According to HSE06 ΔSCF on r2SCAN+rVV10 geometries, an F atom (in C4F5; bonded to C; F-C 1.33 Å; one of 4 alike) of reacted hexafluorobutadiene (split into C4F5 (on O) and F (on Hf)) on aminated (001)-oriented monoclinic HfO2 with surface densities of 3.8 nm⁻² for bridging NH2 and 3.8 nm⁻² for bridging OH (surface coverage 0.95 nm⁻²) (remark: not checked against measurements; the surface is metastable, as it has a lower form; other products may be lower) has a core-level F 1s binding-energy shift relative to F bonded to C in gaseous C4F6, F-C 1.31 Å of -2.41 eV.
According to HSE06, osmium substituting for titanium (Os_Ti) in rutile TiO2 (charge -1, spin 1/2, about C2h symmetry, nucleus: Ti with 6 O at 1.87 to 2.05 Å, 2.84 Å from the atom with the most spin, mean of 2 alike) (remark: hardly checked against measurements for such a metal) has an A_iso(⁴⁷Ti) of -0.51 MHz and an A_dip(⁴⁷Ti) (A∥ = A_iso + 2A_dip) of -0.27 MHz.